First-principles data

| compound | symmetry | system | functional | remark | electron band mass [m_e] |
|---|---|---|---|---|---|
| In2S3 | Cc | - | PBEsol | - | 0.19 |
| zirconium tin sulfide Zr2SnS6 | P-3m1 | -1.2% biaxial strain in the (0001) plane | r²SCAN+D3(BJ) | - | 0.55 |
| Ba4Hg2AsP3 | P1 | P1 order with 44% unlike pairs | r²SCAN | - | 0.20 |
| ZnAl3AsSe4 | P1 | - | r²SCAN | doubtful | 0.38 |
| hafnium indium fluoride HfIn2F8 | C2/m | - | HSE06 | doubtful | 0.90 |
| rubidium yttrium oxide RbYO2 | R-3m | +3.38% shear strain between [11-20] and [1-100] | PBEsol | - | 0.58 |
| Ba2Ag2HfSe4S | Cm | - | TASK | - | 0.50 |
| h-boron nitride | - | -2.4% uniaxial strain along [1-100] | rev-vdW-DF2 | - | 0.52 |
| CaLi4As2 | R-3m | - | LMBJ | - | 0.48 |
| SrAgAsS4 | I-4 | - | PBEsol | doubtful: it relaxed to a cell whose proportions differ from the given one's by over 8% | 0.52 |
| Hg6TeS3Se2 | - | two-dimensional structure | LDA | - | 0.22 |
| C10H6Cl2N2S2 | P-1 | at 3 GPa | MGGAC | - | 0.90 |